{"formula": "perovskite BaTiO3:Y,Al (2 Y_Ba + 2 Al_Ti per 8 f.u.)", "case": "single quasirandom supercell with Cm symmetry at zero stress", "xc": "HSE06 on r2SCAN+rVV10 geometries", "remark": "not checked against measurements", "calculated energy band gap [eV]": 3.72}
{"formula": "Al/Ta co-doped tetragonal Hf0.5Zr0.5O2 (P42/nmc) with 6.25% Al and 6.25% Ta on the cation sites", "case": "coherent with the (001) plane of the polar phase at 0% biaxial strain, in its own most stable orientation, one SQS supercell (Hf14Zr14Al2Ta2O64)", "xc": "DFT (PBEsol)", "remark": "not checked against measurements; the tetragonal cell is distorted, and is tetragonal only on average", "calculated energy band gap (counting any defect levels) [eV]": 3.82}